CsSb$_{2}$F$_{7}$ (space group C2/c) by r2SCAN + spin-orbit coupling -> VB spin splitting 0.00 meV, valence-band spin-splitting strength α$_{v}$ 0.00 eV Å, spin splitting of the conduction band 0.00 meV, spin-splitting coefficient α for conduction electrons 0.00 eV Å
Tl$_{2}$F$_{3}$ (space group C2/m) by r2SCAN shifted to the HSE06 gap -> computed offset of the absorption onset above the band gap 0.52 eV, threshold energy for direct absorption of 10 per micrometer 3.36 eV, coefficient of direct absorption for 589 nm light 0.00 per μm, limiting efficiency of a 0.5-micrometre-thick solar cell based on the direct absorption spectrum 4.9 %
Bi$_{3}$KO$_{4}$Br$_{2}$ (space group Amm2) by r2SCAN shifted to the HSE06 gap + spin-orbit coupling -> threshold energy for direct absorption of 1 per micrometer 3.30 eV, computed offset of the absorption onset above the band gap 0.47 eV, threshold energy for direct absorption of 10 per micrometer 3.60 eV, coefficient of direct absorption for 589 nm light 0.00 per μm, limiting efficiency of a 0.5-micrometre-thick solar cell based on the direct absorption spectrum 1.9 %
YNpAs2 (space group P4/mmm) by r2SCAN -> formation energy -1.6 eV atom⁻¹
Ti$_{3}$CoS$_{6}$ (space group P$\bar{3}$1c) by r2SCAN -> ⟨V$_{Bader}$⟩(Co) 10.4 Å³, ⟨V$_{Bader}$⟩(Ti) 8.9 Å³, ⟨V$_{Bader}$⟩(S) 22.4 Å³
NiZnCaF$_{6}$ (space group P4$_{2}$nm) by HSE06 -> largest absolute integrated magnetization in any Ni atomic sphere 1.77 μB
Zn$_{4}$AgY (space group P6/mmm) by r2SCAN -> magnitude of C$_{Q}$(Zn) 11.7 MHz, highest zero-field quadrupole resonance frequency of the Zn nuclei 3.52 MHz
SnCuPtNi (space group F$\bar{4}$3m) by r2SCAN -> Re(ε) at 633 nm -1.7, imaginary part of the dielectric constant at a wavelength of 633 nm 12
LaNiC (space group P42/mmc) by r2SCAN -> reflectivity for light of wavelength 450 nm 42 %, reflectivity for light of wavelength 550 nm 45 %, reflectivity for light of wavelength 633 nm 42 %, reflectivity for light of wavelength 650 nm 42 %
Li$_{5}$Mn$_{3}$P$_{4}$O$_{16}$ (space group Pm) by HSE06 -> computed band gap in one spin channel 5.58 eV
Zn5GaAl6 (space group C2/m) by r2SCAN -> reflectivity for light of wavelength 450 nm 87 %, reflectivity for light of wavelength 550 nm 82 %, reflectivity for light of wavelength 633 nm 78 %, reflectivity for light of wavelength 650 nm 78 %
Cu$_{3}$ZrSc (space group C2/m) by r2SCAN -> ρ × λ (worst axis) 37.0 ×10⁻¹⁶ Ω m²
RhPd$_{2}$Te$_{2}$ (space group Ibam) by r2SCAN -> ρ × λ (worst axis) 24.5 ×10⁻¹⁶ Ω m²
Pt$_{5}$Ni$_{4}$ (space group I4/mmm) by r2SCAN -> interband contribution to ε$_{2}$ at 3 eV 12, interband contribution to ε$_{2}$ at 5 eV 5.2
CuZr$_{2}$C (space group Cmcm) by r2SCAN -> ⟨V$_{Bader}$⟩(Zr) 14.2 Å³, ⟨V$_{Bader}$⟩(Cu) 19.5 Å³, ⟨V$_{Bader}$⟩(C) 14.4 Å³
Ca3Au2Ga9 (space group Immm) by r2SCAN -> mean Bader charge on calcium atoms 1.36 e, mean Bader charge on gold atoms -0.98 e, mean Bader charge on gallium atoms -0.24 e